Within r2SCAN+rVV10, IrSb₃S₆ (P2₁/m, no. 11) is found to have a mean phonon frequency (Ir) of 146 cm-1, a mean phonon frequency (Sb) of 108 cm-1 and a mean phonon frequency (S) of 249 cm-1.